Formula & Space group & Method & Result \\
\hline
hexagonal AgSn3Ti5 & P6_3/mcm & r²SCAN & density of states at the Fermi level with spin-orbit coupling 0.61 per eV per atom \\
KTl2Sb & Cmcm & r²SCAN+rVV10 & density of states at the Fermi level with spin-orbit coupling 0.19 per eV per atom \\
orthorhombic Pd3Sb & Pmmn & r²SCAN & density of states at the Fermi level with spin-orbit coupling 0.51 per eV per atom \\
HfTa2Ru & Immm & r²SCAN & density of states at the Fermi level with spin-orbit coupling 0.46 per eV per atom; cohesive energy including spin-orbit coupling 7.16 eV atom⁻¹ \\
tetragonal AlPt2Zn & P4/mmm & r²SCAN & density of states at the Fermi level with spin-orbit coupling 0.21 per eV per atom; cohesive energy including spin-orbit coupling 4.64 eV atom⁻¹ \\
monoclinic Hf2SbSe6 & C2/m & r²SCAN+rVV10 & density of states at the Fermi level with spin-orbit coupling 0.22 per eV per atom \\
MgFeIr2 & Fm-3m & r²SCAN & density of states at the Fermi level with spin-orbit coupling 0.35 per eV per atom; cohesive energy including spin-orbit coupling 5.04 eV atom⁻¹ \\
monoclinic Bi3Pt2Sn & Pm & r²SCAN+rVV10 & density of states at the Fermi level with spin-orbit coupling 0.27 per eV per atom \\
trigonal Ce2O6Pa & P-3m1 & r²SCAN & density of states at the Fermi level with spin-orbit coupling 0.61 per eV per atom \\
K2Pa2PuSe6 & C2/m & r²SCAN+rVV10 & density of states at the Fermi level with spin-orbit coupling 0.52 per eV per atom \\
orthorhombic BiS4SbTl2 & Imma & r²SCAN+rVV10 & density of states at the Fermi level with spin-orbit coupling 0.02 per eV per atom \\
cubic Au2InMg & Fm-3m & r²SCAN & density of states at the Fermi level with spin-orbit coupling 0.26 per eV per atom \\
Ce2PI2 & P-3m1 & r²SCAN+rVV10 & density of states at the Fermi level with spin-orbit coupling 0.46 per eV per atom \\
Sr2PdSn8 & P4/mmm & r²SCAN & density of states at the Fermi level with spin-orbit coupling 0.37 per eV per atom \\
tetragonal AuLaPtSi2 & P4/nmm & r²SCAN & density of states at the Fermi level with spin-orbit coupling 0.30 per eV per atom \\
orthorhombic Al9Hf2Ir3 & Cmcm & r²SCAN & density of states at the Fermi level with spin-orbit coupling 0.11 per eV per atom; cohesive energy including spin-orbit coupling 5.36 eV atom⁻¹ \\